Computed values

1. tungstic oxide (WO$_3$) [R3c, no. 161]: HSE06, on r2SCAN+rVV10's cells HSE06 energy gap variation ΔE$_g$ upon 1% in-plane stretching -84 meV
2. lithium barium technetium oxide LiBa$_2$TcO$_6$ [Fm-3m, no. 225]: DFT-r2SCAN net magnetization 0.00 μ_B/atom
3. Fe4ZrO8 [C2]: DFT-r2SCAN net magnetization 0.00 μ_B/atom
4. Rh$_2$BaGe$_2$As$_4$ [P2$_1$, no. 4]: DFT-r2SCAN net magnetization 0.00 μ_B/atom
5. YScHfSe5 [Cmc21]: r2SCAN+rVV10 computed minimum direct band gap 0.81 eV
6. NbTiLaBaO$_6$ [Fdd2, no. 43]: DFT-PBEsol enthalpy of formation -3.10 eV atom⁻¹
7. yttrium gold phosphide YAu$_3$P$_2$ [Cmcm, no. 63]: r2SCAN+rVV10 ρ$_{calc}$ 9.94 g/cc, decomposition energy ΔE$_d$ (compound minus competing phases) 92 meV/atom, crystal binding energy relative to isolated atoms 4.39 eV atom⁻¹, density of states at the Fermi level 0.17 per eV per atom
8. Ga$_3$FeCu$_2$Ag$_2$Se$_8$ [P-4m2, no. 115]: DFT-r2SCAN mean atomic volume 23.1 Å^3/atom
9. Re(NH$_3$)$_2$O(OH)$_2$·2H$_2$O [P-1, no. 2]: r2SCAN+rVV10 (remark: the magnetic order is undecided) largest local moment 1.08 Bohr magnetons, saturation magnetisation μ_0M_s 0.07 T, lowest energy among non-FM spin configurations, referenced to FM 1 meV per magnetic atom
10. ZnCdGe$_2$As$_4$ [I-4, no. 82]: DFT-r2SCAN K$_0$ 65 GPa
11. indium iridium oxide In$_2$IrO$_5$ [Pnma, no. 62]: DFT-r2SCAN mean atomic volume 12.1 Å^3/atom
12. Cu2ScAlO4 [P312]: DFT-r2SCAN mean atomic volume 11.3 Å^3/atom